DFT results

[DFT-r2SCAN] W (Im-3m), ordered alloy with P on 1 of 16 W sites, neutral W15P cell of symmetry Pm-3m: mean a-axis lattice parameter in terms of the host cell = 3.149 Å
[RPBE] Mo (Im-3m), ordered alloy with Ta on 1 of 16 Mo sites, neutral Mo15Ta cell of symmetry Pm-3m: mean a-axis lattice parameter in terms of the host cell = 3.185 Å
[DFT-r2SCAN] InP (F-43m, no. 216), periodically ordered alloy containing 1 B_In per 8 In lattice sites, In7BP8 (F-43m), uncharged cell: mean a-axis lattice parameter in terms of the host cell = 5.747 Å
[DFT-r2SCAN] Ru (P6_3/mmc, no. 194), periodically ordered alloy containing 1 S_Ru per 16 Ru lattice sites, neutral Ru15S cell of symmetry Pm: mean a-axis lattice parameter in terms of the host cell = 2.705 Å, mean host-cell lattice constant b = 2.720 Å, average lattice parameter c referred to the host unit cell = 4.275 Å, mean interaxial angle γ of the host cell = 120.02 deg
[RPBE] Cu (Fm-3m, no. 225), periodically ordered alloy containing 1 Mg_Cu per 16 Cu lattice sites, Cu15Mg cell with Im-3m symmetry, no net charge: mean a-axis lattice parameter in terms of the host cell = 3.710 Å